DFT results

Formula & Symmetry & Method & Ce spin magnetic moment m$_s$ [μB] & experiment \\
\hline
cerium hexaboride (CeB$_6$) & #221 & B3LYP & 1.00 & ordered moment = 0.7 μB (CaB6 type, for Ce, 1.3 K) \\